Calculated properties

According to rev-vdW-DF2, cyclo[CCCHCHCH] adsorbed on Al-terminated RuAl(100) precovered with 5.6 Cl per nm² (periodic surface cell of 1.07 square nanometres) (remark: the layer rearranges into a higher form than its reference, and a lower one may exist; the search may have missed a lower arrangement of the layer) has a q_Bader(ads) of -2.06 e, a Δφ on adsorption of -0.12 eV and an ω_max of the adsorbate (harmonic) of 3138 1/cm. According to rev-vdW-DF2, BBB adsorbed on Ru(0001) has a q_Bader(ads) of -0.21 e, a work function change upon adsorption at one adsorbate per 1.02 nm² of 0.09 eV and an ω_max of the adsorbate (harmonic) of 926 1/cm. According to r2SCAN+rVV10, adsorbed SiH3 on unpassivated Ge(100) with a p(2×2) buckled-dimer reconstruction (associative (non-dissociative) adsorption at 0.78 nm⁻²) has a total Bader charge summed over the adsorbate atoms, net of nuclear charge of 0.16 e, an adsorption-induced vacuum level shift of -0.03 eV and an adsorbate spin magnetic moment from Hirshfeld partitioning (absolute value) of 0.00 μB. According to r2SCAN+rVV10, HfF4/a-SiO2 (2.1 OSiMe3 nm⁻², 2.1 OH nm⁻²) (associative (non-dissociative) adsorption at 0.69 nm⁻²) (remark: distant slab atoms move, so it may depend on the cell's size; one small patch, and a learned potential made the glass; the surface is metastable, as it has a lower form) has a total Bader charge summed over the adsorbate atoms, net of nuclear charge of -0.11 e and an adsorption-induced vacuum level shift of 0.49 eV. At the rev-vdW-DF2 level, PFO(ads) on Rh(111) shows a q_Bader(ads) of -0.16 e, a work function change upon adsorption at one adsorbate per 1.01 nm² of 0.35 eV and an ω_max of the adsorbate (harmonic) of 974 1/cm. According to rev-vdW-DF2, Al(CH3)2 on the Al-precovered (12.8 atoms nm⁻²), Al/Ni-terminated NiAl(110) surface (periodic surface cell of 0.94 square nanometres) (remark: an adsorbed state may be short-lived) has a q_Bader(ads) of 0.22 e, a Δφ on adsorption of 0.04 eV and an ω_max of the adsorbate (harmonic) of 3008 1/cm. According to rev-vdW-DF2, CH2CHCH/TaSi2(10-12) (Si-terminated) has a q_Bader(ads) of -1.36 e, a work function change upon adsorption at one adsorbate per 1.53 nm² of -0.47 eV and an ω_max of the adsorbate (harmonic) of 3055 1/cm. According to rev-vdW-DF2, C adatom on Co/Si-terminated CoSi(100) (remark: the surface itself rearranges) has a q_Bader(ads) of -1.89 e, a work function change upon adsorption at one adsorbate per 1.17 nm² of 0.02 eV and an ω_max of the adsorbate (harmonic) of 859 1/cm. According to rev-vdW-DF2, CH3NCH adsorbed on Si-terminated TiSi(210) (axes b < c < a) has a q_Bader(ads) of -1.31 e, a work function change upon adsorption at one adsorbate per 0.97 nm² of -0.45 eV and an ω_max of the adsorbate (harmonic) of 2992 1/cm. According to rev-vdW-DF2, W(C2H5)F3(ads) on W(110) has a q_Bader(ads) of -0.99 e, a work function change upon adsorption at one adsorbate per 1.14 nm² of -0.25 eV and an ω_max of the adsorbate (harmonic) of 2993 1/cm. According to rev-vdW-DF2, SiH2(ads) on Mo(321) (remark: some starts fell apart, so it may be short-lived) has a q_Bader(ads) of -0.52 e, a work function change upon adsorption at one adsorbate per 1.11 nm² of 0.10 eV and an ω_max of the adsorbate (harmonic) of 2057 1/cm. At the rev-vdW-DF2 level, CHCH2OH(ads) on Co(0001) shows a q_Bader(ads) of -0.46 e, a work function change upon adsorption at one adsorbate per 0.85 nm² of -0.81 eV and an ω_max of the adsorbate (harmonic) of 3554 1/cm. According to rev-vdW-DF2, Si(CH3)2(N(C(CH3)(NCH(CH3)2))(CH(CH3)2)) adsorbed on Cu(111) has a q_Bader(ads) of 0.01 e, a work function change upon adsorption at one adsorbate per 1.41 nm² of -1.20 eV and an ω_max of the adsorbate (harmonic) of 3094 1/cm. At the r2SCAN+rVV10 level, MeOH adsorbed on Si(100)-(2×1), with one OH and one H on each dimer, and every OH on the same side of the row (coverage 0.85 per nm², intact) shows a total Bader charge summed over the adsorbate atoms, net of nuclear charge of 0.01 e and an adsorption-induced vacuum level shift of 0.15 eV. According to r2SCAN+rVV10, HCOOH(ads) on bare monoclinic-phase ZrO2(-111) (associative (non-dissociative) adsorption at 0.75 nm⁻²) (remark: at best metastable, as a reacted form is lower in r2SCAN+rVV10) has a total Bader charge summed over the adsorbate atoms, net of nuclear charge of -0.14 e and an adsorption-induced vacuum level shift of -0.11 eV. According to rev-vdW-DF2, PO/Al3Sc(111) with mixed Al/Sc termination has a q_Bader(ads) of -1.88 e, a work function change upon adsorption at one adsorbate per 1.16 nm² of 0.16 eV and an ω_max of the adsorbate (harmonic) of 540 1/cm.